Simulation summary

Task: estimate the hybrid DFT (HSE06) result for the (100) face of orthorhombic NiAuSn2 [Pmmn] (film thickness 3.8 Å) (remark: doubtful: it includes the strain energy of another functional's geometry).
Answer: specific surface energy 0.76 J m⁻²

Q: What does hybrid DFT (HSE06) give for the (10-10) face of hexagonal Ca3PdAl3Ge2 [P-62m] (film thickness 12.0 Å) (remark: doubtful: it includes the strain energy of another functional's geometry)?
A: The specific surface energy is 1.07 J m⁻².

Task: estimate the hybrid DFT (HSE06) result for the (100) surface of Mg2Pd [I4/mcm] (9.5 Å film) (remark: doubtful: it includes the strain energy of another functional's geometry).
Answer: specific surface energy 1.23 J m⁻²

Q: What does PET-OMAD-S (machine-learned potential) give for the (100) face of orthorhombic SiS2 [Pna2_1] (film thickness 11.7 Å)?
A: The specific surface energy is 0.66 J m⁻².

Task: estimate the r2SCAN+SOC result for the (010) face of orthorhombic Cs2PdS2 [Cmc2_1] (film thickness 12.5 Å) (remark: doubtful: it includes the strain energy of another functional's geometry).
Answer: specific surface energy 0.46 J m⁻²

Task: estimate the DFT-LDA result for the (11-20) face of rhombohedral FeCo4Ni2 [R3m] (film thickness 6.1 Å) (remark: doubtful: it includes the strain energy of another functional's geometry).
Answer: specific surface energy 3.47 J m⁻²

Task: estimate the MACE-MPA-0+D3(BJ) (machine-learned potential) result for the (100) face of tetragonal RuIn3 [P4_2/mnm] (film thickness 14.0 Å).
Answer: specific surface energy 1.56 J m⁻²

Q: What does PET-OMAD-S (machine-learned potential) give for the (10-10) surface of ScPdP [P-62m] (11.3 Å film)?
A: The specific surface energy is 1.71 J m⁻².

Task: estimate the hybrid DFT (HSE06) result for the (001) face of monoclinic FrVTe2 [C2/c] (film thickness 5.6 Å) (remark: doubtful: it includes the strain energy of another functional's geometry).
Answer: specific surface energy 0.32 J m⁻²

Q: What does PET-OMat-S+D3(BJ) (machine-learned potential) give for the (10-10) face of trigonal Rb2LiCrBr6 [P-3m1] (film thickness 6.3 Å)?
A: The specific surface energy is 0.18 J m⁻².

Task: estimate the N12 result for the (11-20) face of rhombohedral ZnAlAsS [R3m] (film thickness 3.9 Å) (remark: doubtful: it includes the strain energy of another functional's geometry).
Answer: specific surface energy 0.41 J m⁻²

Task: estimate the DFT (r2SCAN) result for the (10-11) face of rhombohedral Ti2Ni2Zn3 [R-3m] (film thickness 10.7 Å).
Answer: specific surface energy 2.10 J m⁻²